Simulation summary

A surface Si atom (bonded to O and 2 C, and to F of the adsorbate; 1.4 Å below the adsorbate-free surface's top heavy atom) beside reacted F2 (split into F (on Si) and HF (with H from the slab, with no bond to the surface)) on 4H-SiC(0001) surface whose top silicon atoms each carry one chemisorbed OH (θ = 1.02 nm⁻²) was studied in r2SCAN+rVV10 (remark: an idealized termination; other products may be lower), where its d(Si–O) equals 1.60 Å, its shortest Si–C bond length equals 1.83 Å, its Si-C bond length (max) equals 1.84 Å and its distance from surface Si to the bonded F atom of the adsorbate equals 1.60 Å.
A surface Si atom (bonded to O and 2 Si, and to C of the adsorbate; 1.4 Å below the adsorbate-free surface's top heavy atom) beside reacted 3-hexyne (inserted into a surface Si-Si bond) on (2×1)-reconstructed Si(100) surface with one Si–OH and one Si–H per dimer, all Si–OH on the same side of the row (θ = 0.85 nm⁻²) was studied in r2SCAN+rVV10 (remark: other products may be lower), where its d(Si–O) equals 1.67 Å, its length of the shortest silicon–silicon bond equals 2.36 Å, its longest Si–Si bond length equals 2.37 Å and its distance from surface Si to the bonded C atom of the adsorbate equals 1.90 Å.
Within r2SCAN+rVV10, a Si atom (bonded to O and 3 C) of intact adsorbed SiMe3(OEt) on hydroxylated monoclinic HfO₂(1̄11) surface (2.3 terminal OH/nm², 2.3 bridging OH/nm²) (θ = 0.76 nm⁻²) is found to have a d(Si–O) of 1.73 Å, a shortest Si–C bond length of 1.86 Å, a Si-C bond length (max) of 1.87 Å and a height h above the top non-H atom of the adsorbate-free slab of 1.9 Å.